NiRe2O8·4H2O (P-1) was studied in r2SCAN+U+rVV10 shifted to the HSE06 gap, where its onset of direct absorption at 1 per μm equals 4.90 eV, its calculated onset above band gap equals 0.19 eV, its onset of direct absorption at 10 per μm equals 5.30 eV, its direct absorption at 589 nm equals 0.00 per μm and its efficiency of an ideal solar cell 0.5 μm thick by direct absorption equals 0.0 %.

Within r2SCAN+rVV10 shifted to the HSE06 gap, DyCo(CN)6·4H2O (Cmcm) (remark: 4f levels left out) is found to have an onset of direct absorption at 1 per μm of 6.96 eV, a calculated onset above band gap of 0.20 eV, an onset of direct absorption at 10 per μm of 7.65 eV, a direct absorption at 589 nm of 0.00 per μm and an efficiency of an ideal solar cell 0.5 μm thick by direct absorption of 0.0 %.

Bi1 C2 Na1 O6 (Pmc2$_{1}$) was studied in r2SCAN shifted to the HSE06 gap with spin–orbit coupling, where its onset of direct absorption at 1 per μm equals 4.74 eV, its calculated onset above band gap equals 0.20 eV, its onset of direct absorption at 10 per μm equals 4.95 eV, its direct absorption at 589 nm equals 0.00 per μm and its efficiency of an ideal solar cell 0.5 μm thick by direct absorption equals 0.0 %.

Ge1 O2 (Pbcn) was studied in r2SCAN shifted to the HSE06 gap, where its onset of direct absorption at 1 per μm equals 4.31 eV, its calculated onset above band gap equals 0.30 eV, its onset of direct absorption at 10 per μm equals 5.84 eV, its direct absorption at 589 nm equals 0.00 per μm and its efficiency of an ideal solar cell 0.5 μm thick by direct absorption equals 0.0 %.

Within r2SCAN+U shifted to the HSE06 gap, Hf1 Mg2 O6 V1 (P1) is found to have an onset of direct absorption at 1 per μm of 2.96 eV, a calculated onset above band gap of 0.05 eV, an onset of direct absorption at 10 per μm of 4.79 eV, a direct absorption at 589 nm of 0.00 per μm and an efficiency of an ideal solar cell 0.5 μm thick by direct absorption of 4.1 %.

Cs2LiAgF6 (P-3m1) was studied in r2SCAN shifted to the HSE06 gap, where its onset of direct absorption at 1 per μm equals 4.02 eV, its calculated onset above band gap equals 1.04 eV, its onset of direct absorption at 10 per μm equals 4.34 eV, its direct absorption at 589 nm equals 0.00 per μm and its efficiency of an ideal solar cell 0.5 μm thick by direct absorption equals 0.0 %.

Cl8 Ga1 K1 Pu2 (P2/m) was studied in r2SCAN+rVV10 shifted to the HSE06 gap, where its onset of direct absorption at 1 per μm equals 3.02 eV, its calculated onset above band gap equals 0.21 eV, its onset of direct absorption at 10 per μm equals 5.30 eV, its direct absorption at 589 nm equals 0.00 per μm and its efficiency of an ideal solar cell 0.5 μm thick by direct absorption equals 2.9 %.

Within r2SCAN+rVV10 shifted to the HSE06 gap, Ac1 I4 Na1 (C2/m) is found to have an onset of direct absorption at 1 per μm of 4.50 eV, a calculated onset above band gap of 1.06 eV, an onset of direct absorption at 10 per μm of 4.71 eV, a direct absorption at 589 nm of 0.00 per μm and an efficiency of an ideal solar cell 0.5 μm thick by direct absorption of 0.0 %.

Within r2SCAN+rVV10 shifted to the HSE06 gap, C$_{14}$H$_{16}$N$_{2}$OS (P2$_{1}$) is found to have an onset of direct absorption at 1 per μm of 3.71 eV, a calculated onset above band gap of 0.01 eV, an onset of direct absorption at 10 per μm of 3.71 eV, a direct absorption at 589 nm of 0.00 per μm and an efficiency of an ideal solar cell 0.5 μm thick by direct absorption of 0.5 %.

KIO2F2 (Pca21) was studied in r2SCAN shifted to the HSE06 gap, where its onset of direct absorption at 1 per μm equals 5.75 eV, its calculated onset above band gap equals 0.04 eV, its onset of direct absorption at 10 per μm equals 5.81 eV, its direct absorption at 589 nm equals 0.00 per μm and its efficiency of an ideal solar cell 0.5 μm thick by direct absorption equals 0.0 %.

Within r2SCAN shifted to the HSE06 gap, H2 K1 O4 P1 (Cc) is found to have an onset of direct absorption at 1 per μm of 8.06 eV, a calculated onset above band gap of 0.86 eV, an onset of direct absorption at 10 per μm of 9.07 eV, a direct absorption at 589 nm of 0.00 per μm and an efficiency of an ideal solar cell 0.5 μm thick by direct absorption of 0.0 %.

Within r2SCAN shifted to the HSE06 gap, Cd1 F6 Sc1 Tl1 (Imma) is found to have an onset of direct absorption at 1 per μm of 6.28 eV, a calculated onset above band gap of 0.10 eV, an onset of direct absorption at 10 per μm of 6.45 eV, a direct absorption at 589 nm of 0.00 per μm and an efficiency of an ideal solar cell 0.5 μm thick by direct absorption of 0.0 %.

Within r2SCAN+rVV10 shifted to the HSE06 gap, K2SiS3 (P-1) is found to have an onset of direct absorption at 1 per μm of 4.45 eV, a calculated onset above band gap of 0.52 eV, an onset of direct absorption at 10 per μm of 5.01 eV, a direct absorption at 589 nm of 0.00 per μm and an efficiency of an ideal solar cell 0.5 μm thick by direct absorption of 0.0 %.

Cl6 In1 Na2 Sb1 (R3) was studied in r2SCAN shifted to the HSE06 gap with spin–orbit coupling, where its onset of direct absorption at 1 per μm equals 3.23 eV, its calculated onset above band gap equals 0.04 eV, its onset of direct absorption at 10 per μm equals 3.48 eV, its direct absorption at 589 nm equals 0.00 per μm and its efficiency of an ideal solar cell 0.5 μm thick by direct absorption equals 2.6 %.

TlH3F4 (R-3c) was studied in r2SCAN shifted to the HSE06 gap with spin–orbit coupling, where its onset of direct absorption at 1 per μm equals 6.38 eV, its calculated onset above band gap equals 0.41 eV, its onset of direct absorption at 10 per μm equals 6.43 eV, its direct absorption at 589 nm equals 0.00 per μm and its efficiency of an ideal solar cell 0.5 μm thick by direct absorption equals 0.0 %.

Br3 Cl4 Cs1 W3 (P$\bar{3}$1c) was studied in r2SCAN+U+rVV10 shifted to the HSE06 gap, where its onset of direct absorption at 1 per μm equals 4.23 eV, its calculated onset above band gap equals 0.04 eV, its onset of direct absorption at 10 per μm equals 4.28 eV, its direct absorption at 589 nm equals 0.00 per μm and its efficiency of an ideal solar cell 0.5 μm thick by direct absorption equals 0.0 %.

C$_{3}$H$_{3}$N$_{3}$S$_{3}$ (P$\bar{1}$) was studied in r2SCAN+rVV10 shifted to the HSE06 gap, where its onset of direct absorption at 1 per μm equals 3.14 eV, its calculated onset above band gap equals 0.14 eV, its onset of direct absorption at 10 per μm equals 3.55 eV, its direct absorption at 589 nm equals 0.00 per μm and its efficiency of an ideal solar cell 0.5 μm thick by direct absorption equals 3.0 %.

Cl6 Ga1 In1 Pa1 (P$\bar{3}$1c) was studied in r2SCAN+rVV10 shifted to the HSE06 gap, where its onset of direct absorption at 1 per μm equals 4.66 eV, its calculated onset above band gap equals 1.29 eV, its onset of direct absorption at 10 per μm equals 5.24 eV, its direct absorption at 589 nm equals 0.00 per μm and its efficiency of an ideal solar cell 0.5 μm thick by direct absorption equals 0.3 %.

Ge3 H2 K3 O10 Tb1 (Pnma) was studied in r2SCAN shifted to the HSE06 gap (remark: 4f levels left out), where its onset of direct absorption at 1 per μm equals 5.83 eV, its calculated onset above band gap equals 0.22 eV, its onset of direct absorption at 10 per μm equals 6.58 eV, its direct absorption at 589 nm equals 0.00 per μm and its efficiency of an ideal solar cell 0.5 μm thick by direct absorption equals 0.0 %.

Within r2SCAN+rVV10 shifted to the HSE06 gap, C11H16NO5P (P21) is found to have an onset of direct absorption at 1 per μm of 5.44 eV, a calculated onset above band gap of 0.27 eV, an onset of direct absorption at 10 per μm of 5.52 eV, a direct absorption at 589 nm of 0.00 per μm and an efficiency of an ideal solar cell 0.5 μm thick by direct absorption of 0.0 %.

Cl1 Cu1 Nb1 O3 (P$\bar{1}$) was studied in r2SCAN shifted to the HSE06 gap, where its onset of direct absorption at 1 per μm equals 3.22 eV, its calculated onset above band gap equals 0.08 eV, its onset of direct absorption at 10 per μm equals 3.25 eV, its direct absorption at 589 nm equals 0.00 per μm and its efficiency of an ideal solar cell 0.5 μm thick by direct absorption equals 2.5 %.

Within r2SCAN shifted to the HSE06 gap, KCu2NbS4 (Ama2) is found to have an onset of direct absorption at 1 per μm of 2.91 eV, a calculated onset above band gap of 0.19 eV, an onset of direct absorption at 10 per μm of 3.20 eV, a direct absorption at 589 nm of 0.00 per μm and an efficiency of an ideal solar cell 0.5 μm thick by direct absorption of 5.4 %.

Hf1 O9 Si3 Sr1 (P$\bar{6}$c2) was studied in r2SCAN shifted to the HSE06 gap, where its onset of direct absorption at 1 per μm equals 7.19 eV, its calculated onset above band gap equals 0.64 eV, its onset of direct absorption at 10 per μm equals 7.81 eV, its direct absorption at 589 nm equals 0.00 per μm and its efficiency of an ideal solar cell 0.5 μm thick by direct absorption equals 0.0 %.

Ho1 O9 P3 (Cc) was studied in r2SCAN shifted to the HSE06 gap (remark: 4f levels left out), where its onset of direct absorption at 1 per μm equals 8.65 eV, its calculated onset above band gap equals 1.01 eV, its onset of direct absorption at 10 per μm equals 8.94 eV, its direct absorption at 589 nm equals 0.00 per μm and its efficiency of an ideal solar cell 0.5 μm thick by direct absorption equals 0.0 %.